Computed values

an amorphous mixed oxide of indium, gallium and zinc in the atomic proportions 1:3:2 (defect-free) was studied in r2SCAN ΔSCF (remark: such values missed their lab check; a learned potential made the glass), where its change in the mean binding-energy difference O 1s less In 3d (relative to crystalline In2O3, highest of 8 quenched samples) equals 0.42 eV, its scatter (1σ) of the change in the mean binding-energy difference O 1s less In 3d (over 8 quenched samples) equals 0.12 eV, its change in the mean binding-energy difference O 1s less Zn 2p (relative to crystalline ZnO, mean over 8 quenched samples) equals -0.24 eV, its change in the mean binding-energy difference O 1s less Zn 2p (relative to crystalline ZnO, lowest of 8 quenched samples) equals -0.33 eV, its change in the mean binding-energy difference O 1s less Zn 2p (relative to crystalline ZnO, highest of 8 quenched samples) equals -0.14 eV and its scatter (1σ) of the change in the mean binding-energy difference O 1s less Zn 2p (over 8 quenched samples) equals 0.06 eV.
amorphous In-Ga-Zn oxide (In:Ga:Zn = 5:1:6) (defect-free, quenched sample 6) was studied in LAK ΔSCF on r2SCAN geometries (remark: such values missed their lab check; a learned potential made the glass), where its change in the mean binding-energy difference O 1s less In 3d (relative to crystalline In2O3) equals -0.02 eV, its change in the mean binding-energy difference O 1s less Ga 2p (relative to crystalline β-Ga2O3) equals -0.39 eV and its change in the mean binding-energy difference O 1s less Zn 2p (relative to crystalline ZnO) equals -0.38 eV.
the amorphous oxide of In and Ga in the atomic ratio 2:1 (melt-quench model no. 3, without defects) was studied in LAK ΔSCF on r2SCAN geometries (remark: such values missed their lab check; a learned potential made the glass), where its change in the mean binding-energy difference O 1s less In 3d (relative to crystalline In2O3) equals -0.12 eV and its change in the mean binding-energy difference O 1s less Ga 2p (relative to crystalline β-Ga2O3) equals -0.52 eV.